Simulation summary

r2SCAN meta-GGA predicts that the praseodymium cobalt boride Pr5Co19B6 in No. 191 has an energy of the lowest non-altermagnetic order relative to the lowest altermagnetic order of -91.4 meV per magnetic atom. r2SCAN meta-GGA gives V4SiSe4S4 in No. 216 an energy of the lowest non-altermagnetic order relative to the lowest altermagnetic order of -7.4 meV per magnetic atom. r2SCAN meta-GGA predicts that GdInO3 in P63cm has an energy of the lowest non-altermagnetic order relative to the lowest altermagnetic order of 0.0 meV per magnetic atom. r2SCAN+U predicts that the samarium manganese titanium oxide Sm2MnTiO6 in No. 14 has an energy of the lowest non-altermagnetic order relative to the lowest altermagnetic order of -1.5 meV per magnetic atom. r2SCAN meta-GGA predicts that fresnoite-type V3Cs2O8 has an energy of the lowest non-altermagnetic order relative to the lowest altermagnetic order of -1.5 meV per magnetic atom. r2SCAN meta-GGA gives V4SiTe4Se4 in F-43m an energy of the lowest non-altermagnetic order relative to the lowest altermagnetic order of -21.4 meV per magnetic atom. r2SCAN+U gives the nickel molybdenum oxide Ni2Mo3O8 in No. 186 an energy of the lowest non-altermagnetic order relative to the lowest altermagnetic order of -1.2 meV per magnetic atom. r2SCAN+U predicts that Bi2VO5 in C2/c has an energy of the lowest non-altermagnetic order relative to the lowest altermagnetic order of -6.2 meV per magnetic atom. r2SCAN+U predicts that Ba2CeMnO5 in Cmc21 has an energy of the lowest non-altermagnetic order relative to the lowest altermagnetic order of -24.2 meV per magnetic atom. r2SCAN meta-GGA gives epsilon-Al8Fe5 an energy of the lowest non-altermagnetic order relative to the lowest altermagnetic order of -136.5 meV per magnetic atom. r2SCAN+U predicts that the calcium chromium oxide Ca2CrO4 in No. 33 has an energy of the lowest non-altermagnetic order relative to the lowest altermagnetic order of -0.3 meV per magnetic atom. r2SCAN meta-GGA gives WMnYKO6 in No. 4 an energy of the lowest non-altermagnetic order relative to the lowest altermagnetic order of -3.9 meV per magnetic atom.